DFT results

## SrOs4Sb12 (Im-3)
a learned potential, quasi-harmonic to first order, on a structure that the potential relaxed and DFT didn't results
MLIP-predicted CLTE at room temperature, averaged over the three axes: 7.7 ×10⁻⁶ K⁻¹
mean linear thermal expansion coefficient from 300 to 1000 K predicted by a machine-learning potential: 8.0 ×10⁻⁶ K⁻¹
thermodynamic Grüneisen parameter at room temperature computed with a machine-learned interatomic potential: 1.51
(∂P/∂T)_V at room temperature from a machine-learned interatomic potential: 2.52 MPa/K
axial thermal expansivity along a at room temperature using a machine-learned force field: 7.7 ×10⁻⁶ K⁻¹
b-axis CTE at room temperature (ML potential): 7.7 ×10⁻⁶ K⁻¹

## H2NZr2 (No. 164)
r2SCAN+rVV10 results
total magnetic moment per atom: 0.00 μ_B/atom

## LiNbO3-type FeScO3 (R3c)
r2SCAN+U results
volume: 10.9 Å3/atom

## scandium(III) fluoride (ScF3) (No. 62)
r²SCAN results
decomposition energy (negative if stable): 33 meV per atom

## gold(III) oxide chloride (AuOCl) (No. 14)
r²SCAN results
ion-clamped dielectric constant: 6.24

## RuSi3TcY3 (No. 36)
r²SCAN results
volume: 19.5 Å3/atom

## potassium tribromide (KBr3) (No. 152)
r2SCAN+rVV10 results
formation energy per atom: -1.00 eV atom⁻¹

## AsNb3Se3 (No. 176)
r2SCAN+rVV10 results
crystallographic density Dx: 6.52 g cm⁻³
decomposition energy (negative if stable): 15 meV per atom
E_coh: 5.46 eV atom⁻¹
DOS at the Fermi level: 0.52 per eV per atom